{"compound": "P42/nmc tetragonal modification of ZrO2", "system": "-1% biaxial strain relative to the polar phase's (111) plane, lowest-energy orientation for this phase", "method": "r2SCAN+rVV10", "Zr effective coordination number": 6.7, "d_mean(Zr), bond length [Å]": 2.153, "O effective coordination number": 3.3, "d_mean(O), bond length [Å]": 2.153}